Simulation summary

Crystal	Space group	Functional	Computed bandgap energy [eV]	lab value
SnO2	P42/nmc	WC	1.03	SnO2 (tetragonal): band gap = 3.6 eV (bulk value)